Calculated properties

1. intermetallic SrZn2Al6 (P4/mmm), neutral strontium-site vacancy, 36-atom cell: v2-sregTM density of states within about 0.4 eV of the Fermi energy 0.418 states/eV per atom
2. intermetallic Yb4Bi3 (I-43d): HISS density of states within about 0.4 eV of the Fermi energy 0.527 states/eV per atom
3. Nb5Te4 (niobium telluride) (I4/m), selenium atom occupying a tellurium lattice site, 1 in 12: PBEsol density of states within about 0.4 eV of the Fermi energy 0.616 states/eV per atom
4. Ta9Ni2S6 (tantalum nickel sulfide) (P-62m), selenium atom occupying a sulfur lattice site (4-fold site), 16.7% Se: HISS+SOC density of states within about 0.4 eV of the Fermi energy 0.303 states/eV per atom
5. Zr3SSe4Te (P3m1): vdW-DF2 (remark: doubtful: the average over energy may be far from the value at the Fermi level itself, and can even change the other way) density of states within about 0.4 eV of the Fermi energy 0.185 states/eV per atom
6. La2Cu2GeSn (P-6m2), gallium atom occupying a germanium lattice site, 1 in 4: HISS density of states within about 0.4 eV of the Fermi energy 0.264 states/eV per atom
7. B20 NiSi (P213), Pb substituting for Ni, 6.25% Pb: PBEsol density of states within about 0.4 eV of the Fermi energy 0.342 states/eV per atom
8. Zr3PdAl3Ge2 (P31m), Si substituting for Ge, 1 in 6: PBEsol density of states within about 0.4 eV of the Fermi energy 0.641 states/eV per atom